DFT results

the gas-phase reaction InH2(NEtMe) → InH2(NHMe) + C2H4
functional: transition-state theory on r2SCAN-D4//PBE0-D3(BJ)
remark: not checked against measurements
common logarithm of the unimolecular rate coefficient in the high-pressure limit (s⁻¹), 200 °C: -14.9
common logarithm of the unimolecular rate coefficient in the high-pressure limit (s⁻¹), 300 °C: -9.9
common logarithm of the unimolecular rate coefficient in the high-pressure limit (s⁻¹), 400 °C: -6.4

gas-phase reaction Se(tBu)2 → SeH(tBu) + Me2C=CH2
functional: transition-state theory on ωB97M-V//PBE0-D3(BJ)
remark: not checked against measurements
common logarithm of the unimolecular rate coefficient in the high-pressure limit (s⁻¹), 200 °C: -10.8
common logarithm of the unimolecular rate coefficient in the high-pressure limit (s⁻¹), 300 °C: -6.4
common logarithm of the unimolecular rate coefficient in the high-pressure limit (s⁻¹), 400 °C: -3.2

the gas-phase reaction TiCl3(NEt2) → TiHCl3 + EtN=CHMe
functional: transition-state theory on PBE0-D3(BJ)
remark: not checked against measurements; the saddle lies below the separated products
common logarithm of the unimolecular rate coefficient in the high-pressure limit (s⁻¹), 200 °C: -9.1
common logarithm of the unimolecular rate coefficient in the high-pressure limit (s⁻¹), 300 °C: -5.2
common logarithm of the unimolecular rate coefficient in the high-pressure limit (s⁻¹), 400 °C: -2.4

gas-phase reaction TiCl3(O2CH) → TiHCl3 + CO2
functional: transition-state theory on ωB97M-V//PBE0-D3(BJ)
remark: not checked against measurements
common logarithm of the unimolecular rate coefficient in the high-pressure limit (s⁻¹), 200 °C: -3.5
common logarithm of the unimolecular rate coefficient in the high-pressure limit (s⁻¹), 300 °C: -0.6
common logarithm of the unimolecular rate coefficient in the high-pressure limit (s⁻¹), 400 °C: 1.5

gas-phase reaction Hf(OMe)3(OEt) → HfH(OMe)3 + MeCHO
functional: transition-state theory on PBE0-D3(BJ)//ωB97M-V
remark: not checked against measurements; the saddle lies below the separated products
common logarithm of the unimolecular rate coefficient in the high-pressure limit (s⁻¹), 200 °C: -9.7
common logarithm of the unimolecular rate coefficient in the high-pressure limit (s⁻¹), 300 °C: -5.6
common logarithm of the unimolecular rate coefficient in the high-pressure limit (s⁻¹), 400 °C: -2.7

gas-phase reaction AlMe2(OtBu) → AlMe2(OH) + Me2C=CH2
functional: transition-state theory on r2SCAN-D4//PBE0-D3(BJ)
remark: not checked against measurements
common logarithm of the unimolecular rate coefficient in the high-pressure limit (s⁻¹), 200 °C: -12.2
common logarithm of the unimolecular rate coefficient in the high-pressure limit (s⁻¹), 300 °C: -7.6
common logarithm of the unimolecular rate coefficient in the high-pressure limit (s⁻¹), 400 °C: -4.4

gas-phase reaction Hf(iBu)4 → HfH(iBu)3 + Me2C=CH2
functional: transition-state theory on ωB97M(2)//PBE0-D3(BJ)
remark: not checked against measurements; the saddle lies below the separated products
common logarithm of the unimolecular rate coefficient in the high-pressure limit (s⁻¹), 200 °C: 1.5
common logarithm of the unimolecular rate coefficient in the high-pressure limit (s⁻¹), 300 °C: 3.5
common logarithm of the unimolecular rate coefficient in the high-pressure limit (s⁻¹), 400 °C: 5.0

the gas-phase reaction WO2HF → WO2 + HF
functional: transition-state theory on CCSD(T)//PBE0-D3(BJ)
remark: not checked against measurements; the saddle lies below the separated products
common logarithm of the unimolecular rate coefficient in the high-pressure limit (s⁻¹), 200 °C: -21.8
common logarithm of the unimolecular rate coefficient in the high-pressure limit (s⁻¹), 300 °C: -15.3
common logarithm of the unimolecular rate coefficient in the high-pressure limit (s⁻¹), 400 °C: -11.0

gas-phase reaction InCl2(NHEt) → InCl2(NH2) + C2H4
functional: transition-state theory on ωB97M-V
remark: not checked against measurements
common logarithm of the unimolecular rate coefficient in the high-pressure limit (s⁻¹), 200 °C: -18.0
common logarithm of the unimolecular rate coefficient in the high-pressure limit (s⁻¹), 300 °C: -12.5
common logarithm of the unimolecular rate coefficient in the high-pressure limit (s⁻¹), 400 °C: -8.7

gas-phase reaction Zn(NEtMe)2 → Zn(NHMe)(NEtMe) + C2H4
functional: transition-state theory on PBE0-D3(BJ)
remark: not checked against measurements
common logarithm of the unimolecular rate coefficient in the high-pressure limit (s⁻¹), 200 °C: -15.2
common logarithm of the unimolecular rate coefficient in the high-pressure limit (s⁻¹), 300 °C: -10.2
common logarithm of the unimolecular rate coefficient in the high-pressure limit (s⁻¹), 400 °C: -6.6

gas-phase reaction Hf(MeCp)(OtBu)3 → Hf(MeCp)(OH)(OtBu)2 + Me2C=CH2
functional: transition-state theory on ωB97M(2)//PBE0-D3(BJ)
remark: not checked against measurements
common logarithm of the unimolecular rate coefficient in the high-pressure limit (s⁻¹), 200 °C: -14.8
common logarithm of the unimolecular rate coefficient in the high-pressure limit (s⁻¹), 300 °C: -9.9
common logarithm of the unimolecular rate coefficient in the high-pressure limit (s⁻¹), 400 °C: -6.4

gas-phase reaction Ag(OEt) → Ag(OH) + C2H4
functional: transition-state theory on ωB97M-V
remark: not checked against measurements; the program warned about an electronic state
common logarithm of the unimolecular rate coefficient in the high-pressure limit (s⁻¹), 200 °C: -10.6
common logarithm of the unimolecular rate coefficient in the high-pressure limit (s⁻¹), 300 °C: -6.4
common logarithm of the unimolecular rate coefficient in the high-pressure limit (s⁻¹), 400 °C: -3.5

gas-phase reaction Ta(NtBu)(NEtMe)3 → Ta(NtBu)(NHMe)(NEtMe)2 + C2H4
functional: transition-state theory on r2SCAN-D4//PBE0-D3(BJ)
remark: not checked against measurements
common logarithm of the unimolecular rate coefficient in the high-pressure limit (s⁻¹), 200 °C: -16.5
common logarithm of the unimolecular rate coefficient in the high-pressure limit (s⁻¹), 300 °C: -11.3
common logarithm of the unimolecular rate coefficient in the high-pressure limit (s⁻¹), 400 °C: -7.6

the gas-phase reaction Ge(NEt2)2 → Ge(NHEt)(NEt2) + C2H4
functional: transition-state theory on PBE0-D3(BJ)
remark: not checked against measurements
common logarithm of the unimolecular rate coefficient in the high-pressure limit (s⁻¹), 200 °C: -15.7
common logarithm of the unimolecular rate coefficient in the high-pressure limit (s⁻¹), 300 °C: -10.6
common logarithm of the unimolecular rate coefficient in the high-pressure limit (s⁻¹), 400 °C: -7.0

the gas-phase reaction Zr(tBu)4 → ZrH(tBu)3 + Me2C=CH2
functional: transition-state theory on ωB97M-V//PBE0-D3(BJ)
remark: not checked against measurements
common logarithm of the unimolecular rate coefficient in the high-pressure limit (s⁻¹), 200 °C: -2.4
common logarithm of the unimolecular rate coefficient in the high-pressure limit (s⁻¹), 300 °C: 0.4
common logarithm of the unimolecular rate coefficient in the high-pressure limit (s⁻¹), 400 °C: 2.3

gas-phase reaction Sn(tBu)Cl3 → SnHCl3 + Me2C=CH2
functional: transition-state theory on ωB97M-V//PBE0-D3(BJ)
remark: not checked against measurements
common logarithm of the unimolecular rate coefficient in the high-pressure limit (s⁻¹), 200 °C: -22.0
common logarithm of the unimolecular rate coefficient in the high-pressure limit (s⁻¹), 300 °C: -15.7
common logarithm of the unimolecular rate coefficient in the high-pressure limit (s⁻¹), 400 °C: -11.4